First-principles data

| Crystal | Symmetry | System | Functional | Result |
|---|---|---|---|---|
| Ba2ZrTiO6 | P4/mmm | -3% uniaxial strain along [110] | DFT (PBEsol) | average volume per atom 13.3 Å³ per atom |
| bismuth telluride (Bi2Te3) | - | sheet | PBE+D3 | electron affinity χ 4.36 eV |